Calculated properties

formula	symmetry	method	incompressibility [GPa]
A15 Mo3Sn	-	GGA-PBEsol	236
Zr3Pd4Ge4	Immm	r²SCAN	160
Pd5InSe2	I4/mmm	r2SCAN+rVV10	60
Cs2Se3	Cmc21	r2SCAN+rVV10	15
Bi6WO12	R-3	r²SCAN	67
CaTe3O8	C2/c	r2SCAN+rVV10	79
Pt2In2O7	Fd-3m	r²SCAN	222
Sc2SiI2	R-3m	r2SCAN+D4	28